{"compound": "ordered SnS1.5Se0.5", "space_group": "Pmn21, #31", "method": "PBE+D3(BJ)", "lattice constant a [Å]": 3.712, "lattice constant b [Å]": 6.419, "lattice constant c [Å]": 11.75, "density [g/cm³]": 4.895, "mean distance to the nearest neighbour [Å]": 2.607, "mean spacing of the layers [Å]": 5.875}
{"compound": "AuCuSn2", "space_group": "P3m1, #156", "system": "point defect Pb_Sn (site 3 of 6), doped with 5.56% lead", "method": "DFT-PBEsol", "lattice constant a [Å]": 4.231, "lattice constant c [Å]": 15.77, "mean distance from the doped site to its 6 nearest neighbours [Å]": 2.837, "change in volume per atom [%]": 0.328}
{"compound": "CdCr2S4", "space_group": "I41/amd", "system": "Cu substituting for Cd, 1 in 4", "method": "DFT (LDA)", "lattice constant a [Å]": 7.012, "lattice constant c [Å]": 9.932, "mean distance from the doped site to its 4 nearest neighbours [Å]": 2.262, "change in volume per atom [%]": -3.305}
{"compound": "ordered Ta0.5Nb0.5N", "space_group": "P-6, #174", "system": "point defect Zr_Ta (3-fold site), substituted fraction x = 1/9", "method": "DFT-PBE", "lattice constant a [Å]": 5.244, "lattice constant c [Å]": 5.851, "mean distance from the doped site to its 3 nearest neighbours [Å]": 2.109, "change in volume per atom [%]": 0.495}